{"formula": "NiAs-type CuSn(10-10) surface", "sg": "P63/mmc", "case": "14.2 Å film", "xc": "DFT-r2SCAN", "remark": "doubtful: it includes the strain energy of another functional's geometry", "surface formation energy [J/m²]": 0.88}